Computed values

zinc oxide, N_O-S_O, charge +2, spin 1/2, about C1 symmetry, nucleus: Zn with 2 O at 1.85 to 1.86 Å, 1 N at 2.07 Å and 1 S at 2.38 Å, 2.07 Å from the atom with the most spin; PBEsol on HSE06 geometries (remark: the isotropic part lacks core polarization); ⁶⁷Zn isotropic hyperfine interaction A_iso 4.05 MHz; ⁶⁷Zn anisotropic hyperfine constant b (A∥ = a + 2b) 5.45 MHz
gallium nitride, Cd_Ga-Zn_Ga, charge -1, spin 1/2, about C1 symmetry, nucleus: Zn with 4 N at 2.00 to 2.02 Å, part of the defect, 2.01 Å from the atom with the most spin; DD-PBE0 on HSE06 geometries (remark: the isotropic part lacks core polarization); ⁶⁷Zn isotropic hyperfine interaction A_iso -29.9 MHz; ⁶⁷Zn anisotropic hyperfine constant b (A∥ = a + 2b) -4.64 MHz
aluminum nitride, Zn_Al-Va_Al, charge 0, spin 1, about Cs symmetry, nucleus: Zn with 4 N at 1.98 to 2.04 Å, part of the defect, 3.16 Å from the atom with the most spin; DD-PBE0 on HSE06 geometries (remark: the ground state is unsure; may be spin-contaminated; the isotropic part lacks core polarization); ⁶⁷Zn isotropic hyperfine interaction A_iso 10.1 MHz; ⁶⁷Zn anisotropic hyperfine constant b (A∥ = a + 2b) 1.12 MHz
alpha-aluminum oxide (R-3c), Hf_Al-Zn_Al, charge -1, spin 1/2, about C1 symmetry, nucleus: Zn with 6 O at 1.91 to 2.25 Å, part of the defect, 2.82 Å from the atom with the most spin; DD-PBE0 on HSE06 geometries (remark: the isotropic part lacks core polarization); ⁶⁷Zn isotropic hyperfine interaction A_iso 1.52 MHz; ⁶⁷Zn anisotropic hyperfine constant b (A∥ = a + 2b) 0.41 MHz